First-principles data

When Fe3Ti2Zr [P4/mmm, #123] is calculated with DFT-LDA, the mean density of states in a window of roughly ±0.2 eV centred on EF is 0.467 states/eV per atom.
When the (11-20) surface of Nb4V2Mo3 [P-3m1] (6.7 Å film) is calculated with HSE (remark: doubtful), the mean density of states in a window of roughly ±0.2 eV centred on EF is 0.937 states/eV per atom.
When silver substituting for bismuth in alpha-FeBiO3 (substitution level 1/6) is calculated with GGA-PBEsol, the ΔE_sub is 2.85 eV.
We ran HSE on neutral platinum on the zinc site in Zn3NiPt2La3 [P-62m, #189] (27-atom supercell, referenced to the pure elements) (remark: doubtful: it includes the strain energy of another functional's geometry) and found that its defect formation enthalpy ΔHf is -1.04 eV.
We ran GGA-PBEsol on chlorine substituting for sulfur in CuAg2SbS4 [I-42m, #121] (substitution level 1/16) and found that its mean density of states in a window of roughly ±0.4 eV centred on EF is 0.354 states/eV per atom.
When platinum substituting for gold (site 1 of 4) in Sn6InCuAu4 [R3, #146] (substitution level 1/8) is calculated with r²SCAN, the mean density of states in a window of roughly ±0.4 eV centred on EF is 0.363 states/eV per atom.
When sulfur substituting for nitrogen in Ga2Fe6N [P4/mmm, #123] (substitution level 1/4) is calculated with OFR2, the mean density of states in a window of roughly ±0.4 eV centred on EF is 0.727 states/eV per atom, the spin polarization near the Fermi level is -25.05 %, the total spin moment ms of the cell is 53.73 Bohr magnetons and the highest spin magnetic moment among all atomic sites is 2.530 Bohr magnetons.
When tin substituting for vanadium (7-fold site) in V2NiO6 [Amm2, #38] (substitution level 1/8) is calculated with GGA-PBEsol, the lattice parameter a is 5.173 Å, the lattice parameter b is 5.282 Å, the lattice parameter c is 9.180 Å, the d_avg (doped site to nearest atom) is 1.858 Å and the relative variation of the volume per atom is -0.390 %.
We ran HSE on Ta2SiGe3 [Amm2, #38] and found that its E_form is -0.27 eV/atom.
We ran MACE-MPA-0 (machine-learned potential) on neutral gold on the scandium site in ZnAu2Sc2Mg3 [P-4m2, #115] (32-atom supercell, referenced to the pure elements) and found that its defect formation enthalpy ΔHf is 0.52 eV.
We ran MS1 on Cu3Au-type Ni3Pt and found that its mean density of states in a window of roughly ±0.4 eV centred on EF is 1.011 states/eV per atom, its spin polarization near the Fermi level is -67.91 % and its highest spin magnetic moment among all atomic sites is 0.949 Bohr magnetons.
When Pt5SSe9 [P3m1, #156] is calculated with HSE06+D3(BJ), the mean density of states in a window of roughly ±0.4 eV centred on EF is 0.129 states/eV per atom.
We ran HSE on GaAlY2O6 [P2_1/c, #14] and found that its mean bond length at the Ga site for 6-fold coordination is 1.988 Å and its mean bond length at the Al site for 6-fold coordination is 1.914 Å.
We ran DFT-LDA on the (11-20) surface plane of BiSnCuAu [P3m1, #156] (8.7 Å thick film) (remark: doubtful: it includes the strain energy of another functional's geometry) and found that its surface energy is 0.81 J/m^2.
We ran r²SCAN on NbZr2Hf2N5 [Imm2, #44] (remark: without LO-TO splitting) and found that its highest optical phonon frequency at Γ is 548 cm-1.
When the (11-20) surface plane of Co7Fe [P-6m2, #187] (4.9 Å thick film) is calculated with HISS, the WF is 4.26 eV.
We ran r²SCAN on the (100) surface plane of Ru2LaSi2N [I4/mmm, #139] (8.1 Å thick film) (remark: doubtful) and found that its mean density of states in a window of roughly ±0.2 eV centred on EF is 0.476 states/eV per atom.
We ran SG4 on the (100) surface plane of Pb2Pd [I4/mcm, #140] (17.2 Å thick film) (remark: doubtful: it includes the strain energy of another functional's geometry) and found that its surface energy is 0.72 J/m^2.
We ran r²SCAN on a neutral arsenic self-interstitial in La4AsTe7 [P-4m2, #115] (simulation box of 24 atoms) (remark: doubtful: the cell's symmetry or starting geometry may have kept it from a lower structure) and found that its mean density of states in a window of roughly ±0.4 eV centred on EF is 0.318 states/eV per atom.
When the (100) surface plane of Zr2Sc6O [C2/m, #12] (11.6 Å thick film) is calculated with GGA-PBEsol, the surface energy is 1.48 J/m^2.
We ran MACE-MPA-0 (machine-learned potential) on a neutral N vacancy (site 2 of 3) in HfTi5C3N3 [P4mm] (48-atom cell, from the pure elements) and found that its defect formation enthalpy ΔHf is 2.89 eV.
We ran HISS on europium substituting for yttrium in RhYSr3O6 [R-3c, #167] (substitution level 1/4) and found that its calculated gap between the highest occupied and lowest unoccupied levels is 4.041 eV, its total spin moment ms of the cell is 6 Bohr magnetons and its highest spin magnetic moment among all atomic sites is 5.938 Bohr magnetons.
When SnZrPb2O6 [R3, #146] is calculated with BEEF-vdW, the average electron effective mass is 0.38 m_e.
We ran r²SCAN on Br substituting for Te in Cu2HgSiSe2Te2 [C2] (1 in 8) (remark: doubtful) and found that its ΔE_sub is 0.22 eV.
We ran r²SCAN on germanium substituting for phosphorus (site 2 of 4) in Al7InP4As4 [Pm, #6] (substitution level 1/16) and found that its ΔE_sub is 2.51 eV.
When the (110) surface plane of Pd2GeSi [P4mm, #99] (14.5 Å thick film) is calculated with HSE (remark: doubtful: it includes the strain energy of another functional's geometry), the surface energy is 0.72 J/m^2.
When silver substituting for bismuth (site 2 of 3) in nevskite (BiSe) (substitution level 1/18) is calculated with r2SCAN+D4 (remark: doubtful), the ΔE_sub is 0.83 eV.
We ran HSEsol on the (10-10) surface plane of Cu3Co2Zr3 [P-62m, #189] (17.0 Å thick film) (remark: doubtful: it includes the strain energy of another functional's geometry) and found that its surface energy is 2.35 J/m^2.
We ran HSE on the (100) surface plane of Al5P4Sb [I-4, #82] (13.3 Å thick film) and found that its calculated bandgap is 1.12 eV.
We ran r2SCAN+SOC on the (10-11) surface plane of Au3Pd3Sc [R-3, #148] (11.8 Å thick film) and found that its WF is 4.71 eV.
We ran GGA-PBEsol on BiGa2SbO8 [Cmmm, #65] and found that its lowest zone-centre optic mode frequency (negative when imaginary) is 94.22 cm-1.
When a sheet of InYI6 is calculated with mTASK, the valence band maximum below the vacuum level is 7.05 eV.